At the r2SCAN+rVV10//rev-vdW-DF2 level, the decomposition of surface-bound CCHCHCHCHC to surface-bound CCHCHCHCC and hydrogen adatom on Ir(100) (remark: not checked against measurements) shows a reaction energy (each species adsorbed separately) of -0.48 eV.
According to rev-vdW-DF2, Mo(NH3)(CO)4* → Mo(CO)4* + NH3* on the Mo/N-terminated β-Mo2N(001) surface (remark: this method puts whole depositions too far uphill; a bond is so stretched that an adsorbate may be little more than its pieces; a ligand is bound by another atom than usual; the program warned about an electronic state) has a reaction energy (each species adsorbed separately) of 0.09 eV.
At the optB88-vdW//rev-vdW-DF2 level, the reaction Al(N(CH3)2)2I* → Al(N(CH3)2)I* + N(CH3)2* on Al/Cu-terminated η2-CuAl(001) (axes b < c < a) (remark: this method puts whole depositions too far uphill) shows a reaction energy (each species adsorbed separately) of 0.34 eV.
According to r2SCAN+rVV10, the etch step (*Si)2Si(OH)2 + OH(g) → (*Si)Si(OH)3 + *Si• (OH• breaking the Si-Si back bond; once the site has reacted with 1 H2O) on Si(111), with one H on each top Si atom (1.15 nm² cell) (remark: not checked against measurements; the path was followed in a higher electronic state) has a reaction energy (from the separated reactants to the product) of -2.88 eV.
According to rev-vdW-DF2//r2SCAN+rVV10, the reaction O-H* + O-Al(OH)2* → (O)2Al(OH)* + H2O (condensation; following O-H* + AlMe3 → O-AlMe2* + CH4 and then O-AlMe2* + H2O → O-AlMe(OH)* + CH4 and then O-AlMe(OH)* + H2O → O-Al(OH)2* + CH4; the grafted Al is bonded to one O and one OH of the surface) on hydroxylated α-Al2O3(0001), with 15.3 bridging OH per nm² (1.37 nm² cell) (remark: not checked against measurements) has a reaction energy (to the separated products) of 0.89 eV, a reaction energy (to the separated products, at the best site found) of 0.25 eV, a reaction energy (to the adsorbed products, before desorption) of 0.35 eV and a desorption energy of the gaseous product of 0.54 eV.
According to RPBE//rev-vdW-DF2, Br transfer from adsorbed SiH2Br2 to the Si/Ti-terminated C54-TiSi2(131) surface (unit cell with a < b < c) to give SiH2Br* and Br* (remark: not checked against measurements; an adsorbate has partly split) has a reaction energy (each species adsorbed separately) of -1.16 eV.
According to RPBE//rev-vdW-DF2, CH3OH(ads) → CH3O(ads) + H(ads) on Rh(211) at a CO precoverage of 9.4 nm⁻² (in-plane cell area 1.07 nm²) (remark: not checked against measurements) has a reaction energy (each species adsorbed separately) of 0.48 eV.
According to r2SCAN+rVV10//rev-vdW-DF2, the reaction CH3C(C)CH* → CH3CC* + CH* on Al/Cu-terminated θ-CuAl2(101) (remark: not checked against measurements) has a reaction energy (each species adsorbed separately) of 0.97 eV.
At the rev-vdW-DF2 level, the reaction AlH(CH3)2* + RuCl4* → AlH(CH3)2Cl* + RuCl3* on the Al/Ru-terminated RuAl(110) surface (remark: this method puts whole depositions too far uphill) shows a reaction energy (each species adsorbed separately) of 0.82 eV.
According to r2SCAN+rVV10//rev-vdW-DF2, the reaction Ni(dmap)2* → Ni(CH3N(CH3)CH2C(CH3)O)(dmap)* + H* on Ni(111) (dmap: 1-dimethylamino-2-propoxide) (remark: this method puts whole depositions too far uphill) has a reaction energy (each species adsorbed separately) of -0.34 eV.
At the HSE06-D3(BJ)//r2SCAN+rVV10 level, the reaction SH* → S* + H* (decomposition of an adsorbed fragment; the group's H moves to a surface Ge atom that is bonded to its site, and its S atom bonds to a surface Ge atom that is two bonds from its site) at neighbouring atoms of two dimers in one row (Ge-SH and Ge-H) on Ge(001)-(2×1), bare except at the reaction site (A = 2.56 nm² per surface cell) (remark: not checked against measurements) shows a reaction energy (to the product, at the best site found) of 0.00 eV.
At the RPBE//rev-vdW-DF2 level, the reaction CH3N(CH2)CH2CH2N* → CH2N(CH2)CH2CH2N* + H* on Co/Si-terminated CoSi2(110) (remark: not checked against measurements) shows a reaction energy (each species adsorbed separately) of 0.44 eV.